At the r2SCAN molecular dynamics level, a recoil event initiated on the selenium sublattice of WSe2 (2H stacking, CN = 3 (W), 150-atom cell, 0 K, cell parameters from r2SCAN+rVV10, launched about 3° from a bond line but away from the bonded atom, 98° off the nearest bond, 133° to c, miss distance 2.3 Å from the Se atom 3.0 Å in front) shows a greatest kinetic energy of any other atom (after a recoil of 6.91 eV) of 2.1 eV, a greatest kinetic energy of any other atom (after a recoil of 8.29 eV) of 2.8 eV, a greatest kinetic energy of any other atom (after a recoil of 9.95 eV) of 3.1 eV, a greatest kinetic energy of any other atom (after a recoil of 10.9 eV) of 0.3 eV and a greatest kinetic energy of any other atom (after a recoil of 11.9 eV) of 0.5 eV.
According to hybrid DFT (HSE06), a substitutional Ru impurity at the Si site (Ru_Si) in 4H-SiC (4H polytype, charge +1, spin 1/2, on the hexagonal site of Si, about C1 symmetry, nucleus: C with 3 Si at 1.90 to 1.91 Å and 1 Ru at 1.95 Å, 1.95 Å from the atom with the most spin, mean of 3 alike) (remark: sensitive to the k-mesh) has an isotropic ¹³C hyperfine coupling a of -10.8 MHz, an axial ¹³C hyperfine coupling b (A∥ = a + 2b) of 3.80 MHz, a net spin on the atom (in its Voronoi cell) of 0.018 electrons, a net s spin on the atom (in its PAW sphere) of -0.001 electrons and a net p spin on the atom (in its PAW sphere) of 0.003 electrons.
According to hybrid DFT (HSE06), an O atom (bonded to 1 Ga at 1.80 Å, 1 In at 2.07 Å and 1 Zn at 2.16 Å; 4.2 Å from the defect's centre; 5.0 Å into the amorphous InGaZnO4 from the interface) at C on O's site with added H (charge +7; 2.8 Å into the amorphous InGaZnO4 from the interface) in a stack of amorphous Al2O3 on amorphous InGaZnO4 (remark: one small model of the interface; includes a wider rearrangement of the stack; an unsure alignment; atoms move off their sites) has an intrinsic-atomic-orbital (IAO) charge of O (ground state) of -0.93 e.
According to HSE06-D3(BJ)//r2SCAN+rVV10, the etch step HBr(g) → Br (on 1 Y) + H (on 1 O) (HBr splitting its H-Br bond, starting over Y and O) on F-terminated bixbyite Y2O3(111) (9.3 F nm⁻²) (surface area of 1.94 nm² per cell) (remark: not checked against measurements; the surface has many forms, and lower ones may exist) has a reaction energy (from the separated reactants to the product) of -1.86 eV.
At the DFT-PBEsol level, Pd5/MoS2 monolayer, freestanding, with 1 in 16 top S atoms vacant (lowest total energy among the structures sampled, no cluster-surface reaction) (remark: the same calculation in r2SCAN+rVV10 missed its lab check; the flat form isn't level) shows an energy per atom relative to the bulk metal of 1.03 eV and a binding energy per atom against free atoms (positive if bound) of 3.41 eV.
At the rev-vdW-DF2 level, Al(CH3)2Cl on the CH3-modified Al3Ta(110) slab (aluminum termination, initial CH3 surface density 8.6 per nm²) (in-plane cell area 1.4 nm²) (remark: the layer has a lower arrangement that the search missed) shows a longest Al-C bond length within the adsorbate of 1.96 Å and a Al-Cl bond length within the adsorbate of 2.16 Å.
At the r2SCAN + transition-state theory level, interstitial O in amorphous In-Ga-Zn-O with an In:Ga:Zn atomic ratio of 3:1:1 (mean value over the sites) (remark: a learned potential made the glass; not checked against measurements; it may sooner change its charge at most sites; a lower hop is often missed) shows a log10 of the lowest-barrier hop's rate per second (charge 0, the O-O bond passes to another pair of O, at 100 °C) of -0.1, a log10 of the lowest-barrier hop's rate per second (charge 0, the O-O bond passes to another pair of O, at 250 °C) of 3.8 and a log10 of the lowest-barrier hop's rate per second (charge 0, the O-O bond passes to another pair of O, at 400 °C) of 5.9.
According to rev-vdW-DF2 + harmonic transition-state theory, inward diffusion of S at the Si-terminated IrSi(011) surface (axes b < a < c, 1.3 S atoms/nm², from its most stable site on the surface to that up to 2.15 Å deep) (remark: not checked against measurements; a whole plane shifted sideways, so it may depend on the slab's size; a lower route may have been missed; the saddle leads to a state with a displaced host atom) has a log10 of the rate constant in s⁻¹ (200 °C) of -32.5, a log10 of the rate constant in s⁻¹ (300 °C) of -24.6 and a log10 of the rate constant in s⁻¹ (400 °C) of -19.1.